First-principles data

compound & space group & system & method & remark & result \\
\hline
amorphous InGaZnO4 & - & In atom (bonded to 5 O; 3.92 Å from the defect) at interstitial H (charge +1; as a hydroxyl; nearest metals Zn at 2.2 Å, In at 2.5 Å, In at 2.6 Å, Ga at 2.6 Å and In at 2.7 Å) & HSE06 on r2SCAN geometries & such values missed their lab check, which had only other elements; a learned potential made the glass & quadrupole coupling C_Q of ¹¹⁵In 250 MHz \\
α-Al$_{2}$O$_{3}$ & R$\bar{3}$c, rhombohedral & complex formed by a vacancy on the O sublattice and a Mg substitutional on Al, charge 0, spin 1/2, about C1 symmetry, nucleus: Mg with 5 O at 1.94 to 2.08 Å, part of the defect, 3.28 Å from the atom with the most spin & DD-PBE0 on HSE06 geometries & - & quadrupole coupling eQVzz/h of ²⁵Mg 13.1 MHz; net spin on the atom (in its Voronoi cell) 0.177 electrons \\
Si–O bond-breaking step in the wet etching of SiO$_{2}$ (modeled by the Si(OSiH$_{3}$)(OH)$_{2}$-OSiH$_{3}$ cluster) by aqueous HF with HCl & - & with 3 extra water molecules treated explicitly, 1 mol L⁻¹ preassembled etchant, via an associative pathway & ωB97M-V/C-PCM//B3LYP-D4 & this method missed its lab check; in ωB97M-V/SMD it lies below a neighboring minimum, so is no barrier from that side & Gibbs energy of the second transition state relative to the separated reactants (H transfer, 25 °C) 35.8 kJ/mol; Gibbs energy of the third transition state relative to the separated reactants (H transfer, 25 °C) 34.5 kJ/mol \\
Hf & P6$_{3}$/mmc, hexagonal & bound vacancy–hydrogen pair, H adjacent to 3 Hf & DFT (r2SCAN) & - & shortest H-Hf distance 1.98 Å; distance of H from the nearest ideal Hf site (a vacated one) 1.74 Å \\
amorphous indium-gallium oxide (1:1 In:Ga) & - & In atom (bonded to 5 O; 2.99 Å from the defect) at interstitial H (charge +1; as a hydroxyl; nearest metals Ga at 2.5 Å, Ga at 2.6 Å, In at 2.7 Å, In at 3.0 Å and In at 3.0 Å) & LAK on r2SCAN geometries & such values missed their lab check, which had only other elements; a learned potential made the glass & quadrupole coupling C_Q of ¹¹⁵In -112 MHz \\
gas-phase reaction Mo(cyclo[CH2CHCHCHCHCHCH])(CO)2 + B(OH)(OSiH3)2 → MoH(cyclo[CH2CHCHCHCHCHCH])(OB(OSiH3)2)(CO)2 & - & second reactant: a molecular model of boron's hydroxyl; surface modeled: silica & PBE0-D3(BJ)//ωB97X-D3(BJ) & not checked against measurements & activation enthalpy at 298 K (from separated reactants, singlet path) -1.9 kJ/mol \\
Cu(100) (clean surface) & - & ordered monolayer of the phosphonic acid C12H27O3P (R-PO(OH)2 → RPO3* + H2, R = dodecyl), 3.94 molecules/nm², 1 per cell & rev-vdW-DF2 & not checked against measurements & reaction energy per molecule (from the uncoated surface and the gas, negative if favourable) -2.20 eV; reaction energy per area (from the uncoated surface and the gas, negative if favourable) -8.7 eV/nm²; work function of the uncoated surface 4.82 eV \\
cyclic adsorbate cyclo[C(CO)CHCHCHCH] on a Rh(211) slab & - & - & rev-vdW-DF2 & this method missed its lab check on binding energies & harmonic free energy of adsorption at 10 Pa (200 °C) -2.31 eV; harmonic free energy of adsorption at 10 Pa (300 °C) -2.00 eV; harmonic free energy of adsorption at 10 Pa (400 °C) -1.70 eV \\